Simulation summary

* Se2TlY in P63/mmc, +2% biaxial strain in the (0001) plane, other dimensions held: GGA-PBEsol total energy per atom referenced to zero strain 6.690 meV atom⁻¹, avg. in-plane stress (+ = tension) 1.857 GPa
* CaSeTe3Zn3 in R3m, +1.6% biaxial strain in the (0001) plane, other dimensions held: GGA-PBEsol total energy per atom referenced to zero strain 4.644 meV atom⁻¹, avg. in-plane stress (+ = tension) 1.521 GPa